First-principles data

## In3Al2P5 (R3m), (11-20) in-plane biaxial strain of -1%
optPBE-vdW results
remark: doubtful
mean electron mass: 0.40 m_e

## In2AlSb3 (Imm2)
LDA results
mean electron mass: 0.02 m_e

## Lu2SSe2 (C2/m), C2/m order
r2SCAN results
mean electron mass: 0.38 m_e

## C7H4Br2Se (P21/m)
rVV10 results
remark: doubtful
mean electron mass: 1.21 m_e

## Ca6MoWO12 (R-3), [11-20] axis strained by +3%, remaining dimensions unchanged
r2SCAN results
remark: doubtful
mean electron mass: 4.89 m_e

## Ta2SnO6 (C2/c), -4.5% biaxial strain in the (010) plane
HSE06 results
mean electron mass: 1.59 m_e

## In2Al4As3P3 (P3m1), (0001) in-plane biaxial strain of +1.5%
PBEsol results
mean electron mass: 0.36 m_e

## W4S6TeSe (P1)
rev-vdW-DF2 results
mean electron mass: 0.57 m_e

## hafnium trisulfide (P2_1/m)
TASK results
mean electron mass: 0.62 m_e

## inverse spinel magnesium orthotitanate (Imma), (001) in-plane biaxial strain of +3%
PBEsol results
mean electron mass: 1.63 m_e

## C34H20F4O2 (P-1)
HISS results
remark: doubtful
mean electron mass: 3.12 m_e

## PbVS3 (Cmc2_1)
OFR2 results
remark: doubtful: the gap is so narrow that the bands may be inverted
mean electron mass: 0.63 m_e

## C6H14Se5 (C2), pressurized to 3 GPa
GLLB-SC results
mean electron mass: 0.99 m_e

## Na2Ta2Se3S (P3m1), (0001) in-plane biaxial strain of -1%
GLLB-SC results
mean electron mass: 0.52 m_e

## KNiO6I (P312)
vdW-DF-C09 results
mean electron mass: 2.66 m_e

## AlGa3N4 (Amm2), constrained to the AlIn3N4 lattice
TASK results
mean electron mass: 0.16 m_e

## LiCdCl3 (Cmc2_1)
rev-vdW-DF2 results
mean electron mass: 0.44 m_e

## C28H12F4N4O2S2 (P-1), pressurized to 3 GPa
HSEsol results
remark: doubtful
mean electron mass: 1.39 m_e

## CSe2 (Pa-3), at 0.5 GPa
GLLB-SC results
mean electron mass: 1.90 m_e

## C7H10O5 (P2_1), pressurized to 1.5 GPa
rVV10 results
remark: doubtful: two programs disagree under rVV10
mean electron mass: 3.93 m_e

## SrCuSeF (P4/nmm), (001) in-plane biaxial strain of -0.75%
PBEsol results
mean electron mass: 0.24 m_e

## K2TiBr4I2 (C2/m)
MVS results
remark: doubtful
mean electron mass: 2.45 m_e

## C7H4Br2S (P2_1/m)
LDA results
remark: doubtful
mean electron mass: 1.73 m_e

## C4H6Cl10Si4 (P-1)
HLE17 results
remark: doubtful
mean electron mass: 2.08 m_e

## alpha-oxygen (C2/m)
mBJ results
remark: doubtful
mean electron mass: 3.99 m_e

## bismuth oxide (P-42_1c), (001) in-plane biaxial strain of -1%
r2SCAN results
mean electron mass: 0.32 m_e

## C6H6In2Br2Se4 (P-1), pressurized to 1 GPa
r2SCAN+D4 results
mean electron mass: 0.75 m_e

## Cs2MgSi (Cmcm)
r2SCAN results
mean electron mass: 0.27 m_e

## Ta2O5 (C2/m), -0.75% biaxial strain in the (010) plane
WC results
mean electron mass: 0.70 m_e

## Cu2HPSe4 (P1)
TASK results
mean electron mass: 0.42 m_e

## MgCd2ZnS4 (P-42m)
HSE06 results
mean electron mass: 0.20 m_e

## Ba3SSe2 (Immm), applied [001]–[100] shear of +3%
r2SCAN results
remark: doubtful
mean electron mass: 0.43 m_e